Simulation summary

crystal, method, remark, result
hydrogen interstitial defect in amorphous In-Ga-Zn oxide of metal composition In:Ga:Zn = 2:1:2, DD-PBE0, "a learned potential made the glass; not checked against measurements; some of its traps are shallow in r2SCAN, and may ionise in a larger cell", "standard deviation over sites of the transition level (+1/-1) 0.25 eV; standard deviation over sites of the transition level (+1/-1, after any downhill hop at each charge) 0.23 eV"
nitrogen substituting for oxygen in amorphous indium zinc oxide with In:Zn = 1:2, DD-PBE0, "a learned potential made the glass; not checked against measurements, and a related check on crystals missed; a single hole may be bound too weakly", standard deviation over sites of the transition level (+1/0) 0.34 eV; standard deviation over sites of the transition level (0/-1) 0.32 eV; standard deviation over sites of the transition level above valence band (+1/0) 0.35 eV; standard deviation over sites of the transition level above valence band (0/-1) 0.35 eV
single N-for-O substitution in an amorphous oxide with cation composition In:Ga:Zn = 1:1:4, r²SCAN, "a learned potential made the glass; not checked against measurements, and a related check on crystals missed; a single hole may be bound too weakly", standard deviation over sites of the transition level (+1/0) 0.34 eV; standard deviation over sites of the transition level (0/-1) 0.29 eV; standard deviation over sites of the transition level above valence band (+1/0) 0.31 eV; standard deviation over sites of the transition level above valence band (0/-1) 0.31 eV
low-density amorphous InGaZnO4 (mass density 5.53 g/cm³) containing an H_i defect, HSE06, "a learned potential made the glass; not checked against measurements; the RPA puts such levels lower in energy; some of its traps are shallow in r2SCAN, and may ionise in a larger cell", "standard deviation over sites of the transition level (+1/-1) 0.19 eV; standard deviation over sites of the transition level (+1/-1, after any downhill hop at each charge) 0.21 eV"
an O vacancy holding one H in amorphous Ga-Zn oxide (Ga:Zn = 2:1), HISS, "a learned potential made the glass; not checked against measurements; some of its traps are shallow in r2SCAN, and may ionise in a larger cell", "standard deviation over sites of the transition level (+1/-1) 0.31 eV; standard deviation over sites of the transition level (+1/-1, after any downhill hop at each charge) 0.29 eV"
an O vacancy holding two H in amorphous In-Zn oxide (In:Zn = 1:5), HSE06, a learned potential made the glass; not checked against measurements; the RPA puts such levels lower in energy, "standard deviation over sites of the transition level (+2/0) 0.15 eV; standard deviation over sites of the transition level (+2/0, after any downhill hop at each charge) 0.15 eV"
interstitial O in amorphous In-Ga oxide (In:Ga = 1:5), HSE06, "a learned potential made the glass; not checked against measurements, and a related check on crystals missed", standard deviation over sites of the transition level (0/-2) 0.22 eV; standard deviation over sites of the transition level above valence band (0/-2) 0.24 eV
oxygen vacancy in amorphous indium–gallium–zinc oxide (In:Ga:Zn atomic ratio 3:1:2), DD-PBE0, "a learned potential made the glass; not checked against measurements; leaves out sites that trap nothing; some of its traps are shallow in r2SCAN, and may ionise in a larger cell", "standard deviation over sites of the transition level (+2/0) 0.30 eV; standard deviation over sites of the transition level (+2/0, after any downhill hop at each charge) 0.32 eV; standard deviation over sites of the transition level (+2/0, with both charges kept at one site) 0.35 eV"
interstitial H in amorphous In-Ga-Zn oxide (In:Ga:Zn = 1:1:2), r²SCAN, a learned potential made the glass; not checked against measurements; the RPA puts such levels lower in energy, "standard deviation over sites of the transition level (+1/-1, counting only the hydride at -1) 0.18 eV"
oxygen vacancy point defect in non-crystalline In2O3, HISS, "a learned potential made the glass; not checked against measurements; leaves out sites that trap nothing; some of its traps are shallow in r2SCAN, and may ionise in a larger cell", "standard deviation over sites of the transition level (+2/0) 0.34 eV; standard deviation over sites of the transition level (+2/0, after any downhill hop at each charge) 0.23 eV; standard deviation over sites of the transition level (+2/0, with both charges kept at one site) 0.33 eV"
fluorine substituting for oxygen in amorphous indium gallium oxide with In:Ga = 2:1, HISS, "a learned potential made the glass; not checked against measurements; some of its traps are shallow in r2SCAN, and may ionise in a larger cell", standard deviation over sites of the transition level (+1/-1) 0.40 eV
single N-for-O substitution in an amorphous oxide with cation composition In:Ga:Zn = 1:3:2, HSE06, "a learned potential made the glass; not checked against measurements, and a related check on crystals missed", standard deviation over sites of the transition level (+1/-1) 0.19 eV; standard deviation over sites of the transition level above valence band (+1/-1) 0.16 eV
oxygen vacancy in amorphous indium–gallium–zinc oxide (In:Ga:Zn atomic ratio 1:3:6), HSE06 (relaxed in HSE06), "a learned potential made the glass; not checked against measurements; the RPA puts such levels lower in energy; some of its traps are shallow in r2SCAN, and may ionise in a larger cell", "standard deviation over sites of the transition level (+2/0) 0.32 eV; standard deviation over sites of the transition level (+2/0, after any downhill hop at each charge) 0.30 eV; standard deviation over sites of the transition level (+2/0, with both charges kept at one site) 0.30 eV"
Cl_O defect in amorphous Ga2O3, HSE06 (relaxed in HSE06), a learned potential made the glass; not checked against measurements, standard deviation over sites of the transition level (+1/-1) 0.20 eV
single F-for-O substitution in an amorphous oxide with cation composition In:Ga:Zn = 5:1:6, HISS, "a learned potential made the glass; not checked against measurements; some sites trap no further electrons; some of its traps are shallow in r2SCAN, and may ionise in a larger cell", standard deviation over sites of the transition level (+1/-1) 0.30 eV
O vacancy in amorphous Ga–Zn–O with a cation ratio Ga:Zn of 1:2, HSE06, a learned potential made the glass; not checked against measurements; the RPA puts such levels lower in energy, "standard deviation over sites of the transition level (+2/0) 0.25 eV; standard deviation over sites of the transition level (+2/0, after any downhill hop at each charge) 0.23 eV; standard deviation over sites of the transition level (+2/0, with both charges kept at one site) 0.23 eV"